Calculated properties

Within PBEsol ΔSCF on r2SCAN+rVV10 geometries, an N atom (bonded to 2 C and Hf, and to Si of the surface) of intact adsorbed HfCp(NMe2)3 on F-terminated Si(100)-(2×1) (one F per dimer atom) (coverage 0.85 per nm²) (remark: its lab check passed, but had no case like this; partly dissociated, with a bond stretched by over 18%; at best metastable, as a reacted form is lower) is found to have a core-level N 1s binding energy (from the vacuum level of the adsorbate-free surface, calibrated to one measured line) of 405.01 eV.

Within RPBE at r2SCAN's lattice, a defect pair of nitrogen-site phosphorus and a nitrogen vacancy defect in wurtzite gallium(III) nitride (No. 186) (charge +3, Cs symmetry, local vibrational mode: the 2nd highest of 3, in a phonon gap) (remark: its lab check passed, but had no case like this) is found to have a harmonic wavenumber of 420 cm-1.

Zn–Se bond oxidation in Zn(OH)(H2O)2-SeH (ZnSe cluster model) by aqueous H2O2 (3 further explicit waters, etchant at 1 mol/L, multistep oxidation) was studied in LC-ωPBE-D3(BJ)/SMD//B3LYP-D4 (remark: this method missed its lab check; includes the metal's uptake of water; the metal may hold too few waters), where its Gibbs energy of the reactant complex relative to the separated reactants (25 °C) equals -3.4 kJ/mol, its Gibbs energy of the first transition state relative to the separated reactants (Zn-O forms, 25 °C) equals 36.4 kJ/mol, its Gibbs energy of the intermediate relative to the separated reactants (with the bond whole and a new group other than water on the metal, 25 °C) equals -2.8 kJ/mol, its Gibbs energy of the second transition state relative to the separated reactants (Se-O forms, Zn-Se breaks, O-O breaks and H transfer, 25 °C) equals 139.0 kJ/mol and its Gibbs energy of the product complex relative to the separated reactants (25 °C) equals -161.4 kJ/mol.

The band of the N-H stretch of NH bonded to Mo and N (mixed with the symmetric N-H stretch of weakly hydrogen-bonded NH2 bonded to N; one mode per cell) at the reacting site after the step O-MoCl4* + N2H4 → O-MoCl3(NHNH2)* + HCl (earlier: MoCl5 binds at O-H and loses Cl as HCl) on α-cristobalite SiO2(101) with 4.9 single silanols per nm² (1.6 nm² cell) was studied in rev-vdW-DF2 (remark: the product may have lower forms), where its mean length of the stretching bonds equals 1.031 Å.

Within PBEsol + Landauer transport, manganese occupying nickel sites at a Σ7 (321)/[-111] symmetrical tilt boundary in NiAl with the CsCl structure (3.26 solute atoms per nm²) (remark: the same calculation in r2SCAN missed its lab check on pure metals' clean boundaries; the functionals differ widely on the added resistance; what a magnetic solute adds depends strongly on the functional; may not be converged) is found to have a specific resistance of one spin channel alone (spin up) of 1.32 fΩ m² and a specific resistance of one spin channel alone (spin down) of 2.02 fΩ m².

Within HSE06 on r2SCAN geometries, heavily magnesium-doped AlSb (F-43m, 1.1×10²¹ dopant atoms/cm³ on 6.25% of the aluminum sites) (periodic array of neutral dopants, at the undoped r2SCAN+rVV10 lattice, no spin-orbit coupling) (remark: this method missed its lab check) is found to have a theoretical change in the band gap on doping (between the host-like band edges) of -0.036 eV.

Within a collision-limit estimate on r2SCAN-D4//PBE0-D3(BJ), the gas-phase reaction W(C6H6)2 → W(C6H6) + C6H6 (remark: not checked against measurements; a ground state's spin is unsure) is found to have a log10 of an upper bound on the high-pressure rate constant in s⁻¹ (200 °C) of -22.9 and a log10 of an upper bound on the high-pressure rate constant in s⁻¹ (300 °C) of -15.5.

Within GGA-PBEsol, P migration along the fcc Cu Σ11 (113)[1-10] symmetric tilt GB (remark: the same calculation in r2SCAN missed its lab check) is found to have a migration barrier of the pair of substitutional P and a vacancy on Cu sites (along [1-10]) of 0.55 eV, a migration barrier of the pair of substitutional P and a vacancy on Cu sites (along [33-2]) of 0.83 eV, a migration barrier of the P interstitial or interstitialcy (along [1-10]) of 1.44 eV and a migration barrier of the P interstitial or interstitialcy (along [33-2]) of 1.65 eV.